Simulation summary

We ran DFT-HSE06 on the V_O-V_O complex in o-hafnium oxide (Pca21) (most stable geometry for each charge state) (remark: the pair may not be bound; not checked against measurements) and found that its change in formation energy at a hydrostatic volume change of -1.5% (charge +4, Fermi level at the valence band top) is -10 meV, its change in formation energy at a hydrostatic volume change of +1.5% (charge +4, Fermi level at the valence band top) is -17 meV, its change in formation energy at -2% biaxial strain in the (001) plane (charge +4, Fermi level at the valence band top) is -49 meV, its change in formation energy at +2% biaxial strain in the (001) plane (charge +4, Fermi level at the valence band top) is -15 meV, its change in formation energy at -1% strain under uniaxial stress along [100] (charge +4, Fermi level at the valence band top) is -28 meV and its change in formation energy at +1% strain under uniaxial stress along [100] (charge +4, Fermi level at the valence band top) is 11 meV.

We ran HSE06 on r2SCAN geometries on an O atom (bonded to 2 In and 2 Zn; 2.79 Å from the defect) at interstitial H (charge -1; as H on metal; nearest metals Ga at 1.6 Å, Zn at 2.4 Å, Zn at 2.4 Å, Zn at 2.8 Å and In at 3.0 Å) in low-density amorphous InGaZnO4 (5.24 g/cm³) (remark: such values missed their lab check; a learned potential made the glass; usually not the lowest form at this charge) and found that its quadrupole coupling C_Q of ¹⁷O is -1.91 MHz.

When a P_Si center in hafnium silicate (HfSiO4) (I41/amd) (M_tot = 1 μ_B at q = 0, M_tot = 0 μ_B at q = -1) is calculated with r2SCAN + one-dimensional multiphonon theory with HSE06 coupling (remark: one charge is never the lowest (negative U); it has rearranged away from the named sites; one vibration describes it poorly; other routes probably dominate; depends on where the coupling is taken; such values missed their lab check badly, and real capture can be far faster), the direct multiphonon capture cross-section at 300 K (hole capture at charge -1) is 8.6e-17 cm².

When an O atom (bonded to 1 In and 2 Ga; 2.68 Å from the defect) at interstitial H (charge +1; as a hydroxyl; nearest metals In at 2.4 Å, Ga at 2.5 Å, Ga at 2.6 Å, Ga at 2.8 Å and Ga at 3.0 Å) in amorphous In-Ga-Zn oxide (In:Ga:Zn = 1:4:1) is calculated with DFT-r2SCAN (remark: such values missed their lab check; a learned potential made the glass), the quadrupole coupling C_Q of ¹⁷O is 5.78 MHz and the field-gradient asymmetry η is 0.29.

When gaseous XeF (name: xenon monofluoride) is calculated with CCSD(T)//ωB97X-D3(BJ) (remark: not checked against measurements), the vertical ionization energy is 11.52 eV, the adiabatic ionization energy is 10.26 eV, the vertical electron affinity is 3.09 eV, the adiabatic electron affinity (the anion is in loosely held pieces) is 3.49 eV and the anion vertical detachment energy (the anion is in loosely held pieces) is 3.57 eV.

When H loss from adsorbed NH2N to give NHN* and H* on β-Mo2N(001) with Mo/N termination is calculated with RPBE//rev-vdW-DF2 (remark: not checked against measurements), the reaction energy (each species adsorbed separately) is -0.58 eV.

We ran harmonic transition-state theory on optB88-vdW//rev-vdW-DF2 on the surface reaction SiCl3CH3* → SiCl2CH3* + Cl* on the Si-terminated PtSi(011) surface (axes b < a < c) (remark: the same calculation in rev-vdW-DF2 missed its lab check on barriers) and found that its log10 of the forward rate constant in s⁻¹ (200 °C) is 4.5, its log10 of the forward rate constant in s⁻¹ (300 °C) is 5.9, its log10 of the forward rate constant in s⁻¹ (400 °C) is 6.8, its log10 of the backward rate constant in s⁻¹ (300 °C, per site at unit coverages) is -5.6 and its log10 of the reaction probability per collision from the gas (300 °C) is -6.0.

We ran CCSD(T)//ωB97X-D3(BJ) on gaseous ZnCl2(AsH3) (name: (arsine)dichlorozinc) (remark: not checked against measurements; DFT may falsely share the charge between the ion's pieces) and found that its adiabatic ionization energy (the cation is in loosely held pieces) is 9.49 eV.

We ran PBEsol on r2SCAN geometries on slip by 1/3[-12-10] on the (10-10) plane in zinc sulfide (ZnS) (P63mc) (short-spacing cut, adjacent atomic layers separated by 1.10 Å) (remark: not checked against measurements) and found that its unstable stacking fault energy (also relaxed sideways) is 1114 mJ/m².

When Al(CH3O)I2 adsorbed on Al-terminated Al3Ta(110) is calculated with optB88-vdW//rev-vdW-DF2 (remark: the same calculation in rev-vdW-DF2 missed its lab check), the adsorption energy (negative if bound) is -3.08 eV and the formation energy (against Al(s), CH4(g), H2O(g), HI(g) and H2(g)) is -4.79 eV.

We ran vdW-DF2 on atomic Br adsorbed on bare W(110) (coverage 0.88 per nm²) (remark: the same calculation in r2SCAN+rVV10 missed its lab check) and found that its adsorption energy (negative if bound) is -3.29 eV and its adsorption energy (against half a free Br2 molecule) is -2.23 eV.

When an Au_Al center in alpha-alumina (R-3c) is calculated with DD-RSH-CAM (remark: this charge state isn't settled), the distance from the Au atom to its nearest neighbour, O (charge -1) is 2.03 Å, the displacement of the Au atom from the lattice site (charge -1) is 0.24 Å, the distance from the Au atom to its nearest neighbour, O (charge -2) is 2.08 Å, the displacement of the Au atom from the lattice site (charge -2) is 0.66 Å, the distance from the Au atom to its nearest neighbour, O (charge -4) is 2.29 Å and the displacement of the Au atom from the lattice site (charge -4) is 1.10 Å.

When RuCp2 adsorbed on amorphous SiO2 with 4.1 F per nm² (undissociated, 0.69 molecules/nm²) is calculated with RPBE-D3//r2SCAN+rVV10 (remark: not checked against measurements; one small patch, and a learned potential made the glass; the surface is metastable, as it has a lower form), the adsorption energy (negative if bound) is -0.57 eV.

We ran rev-vdW-DF2 on the CoSi(100) surface step SiCH2CHCH2(a) → CH2CHCH2(a) + Si(a) (Co/Si-terminated face) and found that its C-Si distance in the transition state (breaking bond) is 2.23 Å, its magnitude of the transition state's imaginary frequency (rigid slab) is 76 cm-1, its net Bader charge on the adsorbate in the transition state is -0.57 e and its zero-point correction to the forward barrier is -0.03 eV.

When the surface reaction CH3CH2CH2CH3_ads → CH3CH2CH2CH2_ads + H_ads on single-crystal Co(0001) is calculated with harmonic transition-state theory on RPBE//rev-vdW-DF2, the log10 of the backward rate constant in s⁻¹ (300 °C, per site at unit coverages) is 7.4 and the log10 of the reaction probability per collision from the gas (300 °C) is -15.7.

When a surface O atom (bonded to 3 Mg, and to Ti of the adsorbate; 0.4 Å above the adsorbate-free surface's top heavy atom) beside intact adsorbed TiCl4 on hydroxylated (111)-oriented MgO slab with 13.1 bridged OH groups per nm² (at a coverage of 1.09/nm²) is calculated with PBEsol ΔSCF on r2SCAN+rVV10 geometries (remark: its lab check passed, but had no case like this; a bond of the surface opens), the core-level O 1s binding energy (from the vacuum level of the adsorbate-free surface, calibrated to one measured line) is 533.31 eV and the core-level O 1s binding-energy shift (relative to the substrate's own line) is 0.95 eV.